Simulation summary

With GGA-PBE, we obtain for Ta2ScCs2O8 (P4/mmm) a volume of 17.5 Å³ per atom.
With SCAN, we obtain for Na3YCl6 (Fm-3m) a calculated smallest direct gap of 4.589 eV.
With PET-MAD-S 1.6 (machine-learned potential), we obtain for Pt2Pd2GeSi3 (Pm) a bulk modulus of 155 GPa.
Calculations on MoIr (P-6m2) with r²SCAN yield a formation energy of -0.20 eV per atom.
With GGA-PBEsol, we obtain for VMnO3 (R3c) a density of states within about 0.2 eV of the Fermi level of 0.268 states/eV per atom and a largest spin moment on one atom of 1.148 μB.
With PBE+U, we obtain for CaNi3Mn4O12 (Im-3) a lattice constant a of 7.323 Å.
With LDA, we obtain for wurtzite GaSb (P63mc) a lowest optical phonon at the zone centre (negative if imaginary) of 35.98 cm⁻¹.
Calculations on SnInAu (Cm) with PBE+D3(BJ)+SOC yield a density of states within about 0.2 eV of the Fermi level of 0.416 states/eV per atom.